a 2-atom Mg cluster on α-cristobalite SiO2(101) with 4.9 F per nm², lowest form found, unreacted with the surface; PBEsol (remark: the same calculation in r2SCAN+rVV10 missed its lab check); binding energy per atom against isolated adatoms (positive if bound): 0.08 eV; energy to detach one atom as an isolated adatom: 0.15 eV; energy per atom relative to the bulk metal: 1.59 eV; binding energy per atom against free atoms (positive if bound): 0.13 eV
clean RuAl(110) surface with an adsorbed Pd_6 cluster, lowest-energy geometry found, no chemical reaction with the support; RPBE (remark: the same calculation in r2SCAN+rVV10 missed its lab check); binding energy per atom against isolated adatoms (positive if bound): 0.09 eV; energy to detach one atom as an isolated adatom: 0.11 eV; binding energy per atom against free atoms (positive if bound): 3.35 eV; energy to split into adsorbed clusters of 4 and 2 atoms: 0.31 eV; energy to split into adsorbed clusters of 3 and 3 atoms: 0.37 eV
a 2-atom Bi cluster on Ir(111), lowest form found, unreacted with the surface; PBEsol (remark: the same calculation in r2SCAN+rVV10 missed its lab check); binding energy per atom against isolated adatoms (positive if bound): -0.04 eV; energy to detach one atom as an isolated adatom: -0.08 eV; binding energy per atom against free atoms (positive if bound): 4.57 eV
a 2-atom Nb cluster on Ag(111), lowest form found, unreacted with the surface; RPBE (remark: the same calculation in r2SCAN+rVV10 missed its lab check); binding energy per atom against isolated adatoms (positive if bound): 1.60 eV; energy to detach one atom as an isolated adatom: 3.20 eV; energy per atom relative to the bulk metal: 2.64 eV; binding energy per atom against free atoms (positive if bound): 3.75 eV
Re_2 cluster on Mo(110) with a 1/2 ML (2×1) O overlayer in threefold hollows, lowest-energy configuration found, surface reaction allowed; RPBE (remark: the same calculation in r2SCAN+rVV10 missed its lab check; it reacts with the surface, and a lower structure may well be missing); binding energy per atom against isolated adatoms (positive if bound): 1.10 eV; energy per atom relative to the bulk metal: 1.68 eV; binding energy per atom against free atoms (positive if bound): 5.36 eV
Nb_5/β-Si3N4(0001) (bare surface), lowest-energy geometry found, no chemical reaction with the support; PBEsol (remark: the same calculation in r2SCAN+rVV10 missed its lab check; an atom lies within the surface; rests on an intact structure that is metastable against reacting with the surface; a cluster reacted with the surface in this method; the surface is metastable, as it has a lower form; the flat form isn't level); binding energy per atom against isolated adatoms (positive if bound): -0.33 eV; energy to detach one atom as an isolated adatom: -1.11 eV
Pt_6 on hydroxylated monoclinic HfO2(-111), terminal OH density 2.3 nm⁻², bridging OH density 2.3 nm⁻², lowest-energy geometry found, no chemical reaction with the support; rev-vdW-DF2 (remark: the same calculation in r2SCAN+rVV10 missed its lab check; rests on an intact structure that is metastable against reacting with the surface); binding energy per atom against isolated adatoms (positive if bound): 0.48 eV; energy to detach one atom as an isolated adatom: 0.68 eV; energy per atom relative to the bulk metal: 1.67 eV; energy to split into adsorbed clusters of 4 and 2 atoms: 2.07 eV; energy to split into adsorbed clusters of 3 and 3 atoms: 1.63 eV